Simulation summary

When Ba4Sr4Y4Al3SiO17N2F in Cm is calculated with r2SCAN, the crystal density is 5.51 g/cm³ and the cohesive energy per atom is 6.12 eV per atom.

We ran r2SCAN on Lu$_3$Sc$_2$N$_4$ in R-3m (no spin) and found that its crystal density is 8.69 g/cm³, its cohesive energy per atom is 6.32 eV per atom and its density of states at the Fermi energy is 0.316 per eV per atom.

When Mo$_2$Zn in P2$_1$/m is calculated with r2SCAN, the crystal density is 9.42 g/cm³, the energy relative to competing phases is 86 meV per atom, the cohesive energy per atom is 4.19 eV per atom and the density of states at the Fermi energy is 0.46 per eV per atom.

When CdIn$_{35}$Bi$_{35}$O in Pm (no spin) is calculated with r2SCAN+rVV10, the crystal density is 8.74 g/cm³, the cohesive energy per atom is 2.62 eV per atom and the density of states at the Fermi energy is 0.236 per eV per atom.

We ran r2SCAN+D4 on BiAl2O3F3 in Pnma and found that its crystal density is 5.94 g/cm³ and its energy relative to competing phases is 106 meV per atom.

We ran r2SCAN+rVV10 on AuInTe$_2$ in I-42d and found that its crystal density is 7.18 g/cm³, its energy relative to competing phases is 41 meV per atom, its cohesive energy per atom is 3.11 eV per atom and its density of states at the Fermi energy is 0.00 per eV per atom.

We ran r2SCAN+rVV10 on Ba3Pb2O3 in I4/mmm and found that its crystal density is 7.64 g/cm³, its energy relative to competing phases is 109 meV per atom, its cohesive energy per atom is 4.69 eV per atom and its density of states at the Fermi energy is 0.24 per eV per atom.

We ran r2SCAN on Fe2NiRhSbAs7 in P1 and found that its crystal density is 7.64 g/cm³, its energy relative to competing phases is 42 meV per atom, its cohesive energy per atom is 3.75 eV per atom and its density of states at the Fermi energy is 0.09 per eV per atom.

When Ni3Cu3Ge2Si in P-62m is calculated with r2SCAN, the crystal density is 8.43 g/cm³, the cohesive energy per atom is 4.35 eV per atom and the density of states at the Fermi energy is 0.417 per eV per atom.

We ran r2SCAN on Zr$_2$N$_2$Po in P2$_1$/c and found that its crystal density is 7.29 g/cm³ and its cohesive energy per atom is 6.17 eV per atom.

We ran r2SCAN+rVV10 on Ba$_5$Sc$_2$NbO$_9$Br$_2$ in P4mm and found that its crystal density is 5.75 g/cm³, its energy relative to competing phases is 35 meV per atom, its cohesive energy per atom is 6.12 eV per atom and its density of states at the Fermi energy is 0.11 per eV per atom.

When TlBaBiTeO$_6$ in F-43m is calculated with r2SCAN+rVV10, the crystal density is 8.43 g/cm³, the energy relative to competing phases is 26 meV per atom and the cohesive energy per atom is 4.32 eV per atom.

We ran r2SCAN on Ag2HgGeSe2S2 in Pc and found that its crystal density is 5.94 g/cm³, its energy relative to competing phases is -3 meV per atom and its cohesive energy per atom is 2.90 eV per atom.

We ran r2SCAN on Pr$_8$RhV$_4$O$_{20}$(AsO$_4$)$_3$ in I-42m and found that its crystal density is 5.06 g/cm³ and its energy relative to competing phases is 38 meV per atom.

When Mn$_6$SiB$_2$ in Immm is calculated with r2SCAN, the crystal density is 6.66 g/cm³, the energy relative to competing phases is 84 meV per atom, the cohesive energy per atom is 4.29 eV per atom and the density of states at the Fermi energy is 0.43 per eV per atom.

We ran r2SCAN on Cu$_3$HgSe$_4$ in P-43m and found that its crystal density is 6.63 g/cm³, its cohesive energy per atom is 2.96 eV per atom and its density of states at the Fermi energy is 0.73 per eV per atom.

When Nb$_2$WB$_2$ in P4/mbm is calculated with r2SCAN, the crystal density is 10.60 g/cm³, the cohesive energy per atom is 7.33 eV per atom and the density of states at the Fermi energy is 0.249 per eV per atom.

We ran optB86b-vdW on BSCl in P321 and found that its crystal density is 2.52 g/cm³ and its energy relative to competing phases is 34 meV per atom.

When KBe$_4$P$_3$ in Cmcm is calculated with r2SCAN, the crystal density is 2.38 g/cm³ and the cohesive energy per atom is 3.70 eV per atom.

When Ta$_6$IrGa$_3$ in Amm2 is calculated with r2SCAN, the crystal density is 14.77 g/cm³, the energy relative to competing phases is 136 meV per atom, the cohesive energy per atom is 6.64 eV per atom and the density of states at the Fermi energy is 0.56 per eV per atom.

When In$_3$Al$_3$SiS$_8$ in P222 is calculated with r2SCAN+rVV10, the crystal density is 3.36 g/cm³ and the cohesive energy per atom is 4.17 eV per atom.

We ran r2SCAN+rVV10 on Cs2ZnBe2Te4 in Ibam and found that its crystal density is 5.02 g/cm³, its energy relative to competing phases is 10 meV per atom and its cohesive energy per atom is 3.13 eV per atom.

We ran r2SCAN on Nb$_4$O$_3$N in Pm-3n and found that its crystal density is 7.18 g/cm³, its energy relative to competing phases is 41 meV per atom, its cohesive energy per atom is 6.85 eV per atom and its density of states at the Fermi energy is 0.24 per eV per atom.

When Ho$_4$Ag$_2$O$_7$ in C2/m is calculated with r2SCAN, the crystal density is 8.07 g/cm³.

When HfSn$_4$O$_6$ in P-42$_1$c is calculated with r2SCAN, the crystal density is 5.20 g/cm³, the energy relative to competing phases is 95 meV per atom and the cohesive energy per atom is 5.27 eV per atom.

When YGa$_3$ in Pm-3m is calculated with r2SCAN, the crystal density is 6.46 g/cm³, the energy relative to competing phases is 52 meV per atom and the density of states at the Fermi energy is 0.43 per eV per atom.

We ran r2SCAN on Y$_2$Sc$_2$SnSiO in C2/m and found that its crystal density is 4.90 g/cm³, its energy relative to competing phases is 11 meV per atom, its cohesive energy per atom is 5.42 eV per atom and its density of states at the Fermi energy is 0.44 per eV per atom.

We ran r2SCAN on Rb2Ir2PtGe3 in Pmmn and found that its crystal density is 7.63 g/cm³, its energy relative to competing phases is 66 meV per atom, its cohesive energy per atom is 4.48 eV per atom and its density of states at the Fermi energy is 0.16 per eV per atom.

When the Ce-Pd-Al compound CePd4Al8 in I4/mmm is calculated with r2SCAN, the crystal density is 6.11 g/cm³, the energy relative to competing phases is 35 meV per atom, the cohesive energy per atom is 4.51 eV per atom and the density of states at the Fermi energy is 0.38 per eV per atom.

We ran r2SCAN+U on LiAlCr$_2$V$_2$O$_8$ in Imm2 and found that its crystal density is 4.37 g/cm³ and its energy relative to competing phases is 11 meV per atom.

We ran r2SCAN+rVV10 on Ag2HfS3 in P31m and found that its crystal density is 6.45 g/cm³, its energy relative to competing phases is 20 meV per atom and its cohesive energy per atom is 4.65 eV per atom.

When BeP2O6 in C2/m is calculated with r2SCAN+rVV10, the crystal density is 2.01 g/cm³, the energy relative to competing phases is 39 meV per atom and the cohesive energy per atom is 5.62 eV per atom.